Q: What does r²SCAN give for orthorhombic Au1 C1 Sc3 [Imma, orthorhombic]?
A: The ρλ figure of merit along the worst transport axis is 32.9 ×10⁻¹⁶ Ω m².

Q: What does r2SCAN+U+rVV10 give for MnGaCl5 [C2/c]?
A: The formation energy per atom is -1.40 eV/atom.

Q: What does r²SCAN give for triclinic O7 Pd1 Rb4 Si2 [P-1, triclinic]?
A: The formation energy per atom is -2.23 eV/atom.

Task: estimate the r2SCAN+rVV10 result for the 119Sn Mössbauer resonance in monoclinic Cs1 Rb1 Se3 Sn1 [C2/m, monoclinic].
Answer: isomeric shift of Sn referred to CaSnO3 or SnO2 1.50 mm/s, Sn quadrupole splitting 1.18 mm/s, Vzz at the Sn nucleus -12.9 ×10²¹ V/m² and electric field gradient asymmetry η at the tin nucleus 0.82